Compound; Space group; Case; Functional; Remark; Surface energy [J m-2]; experiment
(110)-oriented TcCdY6Si8O28 surface; #1; -; r2SCAN; -; 1.2; -
AgScBr4 (silver scandium bromide); #65; (311) surface; r2SCAN; perhaps lowered by a distortion; 0.1; -
Ba2Si2Te; Fd-3m; (311) surface; r2SCAN; -; 0.2; -
Rb2ThTi2O7 (rubidium thorium titanium oxide); #139; (001) surface; r2SCAN; -; 0.1; -
InGaI3 (indium gallium iodide); #14; (101) surface; r²SCAN+rVV10; -; 0.1; -
(10-13)-oriented intermetallic ScHfRe3Al surface; #186; -; r2SCAN; -; 2.7; -
NaTaS2 (sodium tantalum sulfide); #187; (0001) surface, differently terminated; r2SCAN; may be polar; 1.1; -
La2Mn3O9 (lanthanum manganese oxide); #12; (111) surface; r2SCAN; -; 1.3; -
HfNb3O6; R-3; (21-31) surface; r2SCAN; -; 1.3; -
La2TiVO6 (lanthanum titanium vanadium oxide); #14; (11-1) surface; r²SCAN+U; -; 1.6; -
Hf4Ge3 (hafnium germanide); #220; (321) surface; r2SCAN; -; 1.9; -
aragonite (CaCO3); -; (112) surface; r2SCAN; -; 0.6; CaCO3 (R-3c): surface energy 0.23 J/m² (experimental)
Ta2Re5GeB2; P4/mbm; (310) surface; r2SCAN; -; 2.9; -
Co5Pt4Ge; P4/m; (100) surface; r2SCAN; -; 1.8; -
ZnTiN2 (zinc titanium nitride); #8; (010) surface; r²SCAN+rVV10; -; 1.6; -
(110)-oriented HgGeSe surface; #11; -; r²SCAN+rVV10; -; 0.4; -
Ba6AgS5 (barium silver sulfide); #164; (0001) surface; PBEsol; -; 0.6; -
Sr2CoTaO6 (strontium cobalt tantalum oxide); #194; (10-13) surface, treated as non-magnetic; r2SCAN; may be polar; 1.7; -
(0001)-oriented intermetallic YHfPd6 surface; #166; -; r2SCAN; -; 1.5; -
(001)-oriented intermetallic Hf2ZrNi2 surface; #12; treated as non-magnetic; r2SCAN; -; 1.9; -
GaAl3SbAs3; Pmm2; (010) surface; r2SCAN; -; 0.7; -
OsTe2 (osmium telluride); #205; (100) surface; r²SCAN+rVV10; -; 1.3; -
(120)-oriented LiGeB6 surface; #64; -; PBEsol; -; 2.5; -
NaPb12WS14 (sodium lead tungsten sulfide); #148; (01-12) surface; r²SCAN+rVV10; -; 0.5; -